{"compound": "MgO", "space_group": "Fm-3m", "system": "Na on Mg's site next to Na on Mg's site, charge -1, spin 1/2, about C2v symmetry, nucleus: Mg with 6 O at 2.07 to 2.19 Å, 2.19 Å from the atom with the most spin, mean of 2 alike", "method": "DFT-HSE06", "remark": "HSE06, which gave the structure, may spread the hole too far; the isotropic part lacks core polarization", "isotropic part of the ²⁵Mg hyperfine tensor [MHz]": 1.80, "anisotropic ²⁵Mg hyperfine coupling constant b (A∥ = a + 2b) [MHz]": -0.23}